DFT results

1. α-cristobalite SiO2(101) with 4.9 single silanols per nm², reaction O-AlMe2* + H2O2 → O-AlMe(OOH)* + CH4 (co-reactant's ligand exchange; following O-H* + AlMe3 → O-AlMe2* + CH4; the grafted Al is bonded to one O and one OH of the surface), 1.63 nm² cell: rev-vdW-DF2//r2SCAN+rVV10 (remark: not checked against measurements) energy of adsorption of the unreacted species (exothermic taken as negative) -0.82 eV, reaction energy from separated reactants to separated products -1.32 eV, ΔE_rxn (separated reactants → separated products, best site found) -1.77 eV, energy change on going from infinitely separated reactants to surface-bound products, before any desorb -1.14 eV